DFT results

Within DD-PBE0 on HSE06 geometries, Cu replacing Zn in zinc oxide (ZnO) (charge 0, spin 1/2, about Cs symmetry, nucleus: Zn with 4 O at 1.97 Å, 3.23 Å from the atom with the most spin) (remark: its structure isn't quite that of the measured centre; the isotropic part lacks core polarization) is found to have an isotropic ⁶⁷Zn hyperfine coupling a of 0.69 MHz and an axial ⁶⁷Zn hyperfine coupling b (A∥ = a + 2b) of 0.32 MHz.